Crystal, Symmetry, System, Functional, Remark, Result
oxygen diffusion along the CSL heterointerface of Ir(111) and β-phase Si₃N₄(0001), -, "matched at 25:3 surface cells, rotated by 30°, Si3N4 strained by 3.2% and 3.2%", RPBE, "the same calculation in r2SCAN missed its lab check; an idealized interface; metastable, as the host can rebuild around the defect; some host atoms leave their sites in the lowest form", segregation energy relative to the most stable site in bulk Ir (negative = favourable) -3.60 eV
Si2N2O, Cmc21, "Bi on Si's site, charge -2, spin 1/2, about C1 symmetry, nucleus: O with 2 Si at 1.64 Å, 2.82 Å from the atom with the most spin", r²SCAN on HSE06 geometries, this charge is never the stable one; in a test radical the isotropic part was over 25% off the all-electron value, ¹⁷O A_iso -5.25 MHz; anisotropic ¹⁷O hyperfine coupling constant b (A∥ = a + 2b) -1.54 MHz